Computed values

compound & symmetry & method & calculated bandgap [eV] \\
\hline
goethite (FeHO2) & - & HSE06 & 3.32 \\
Ba3Pd2Bi3 & Cmcm & r2SCAN+rVV10 & 0.00 \\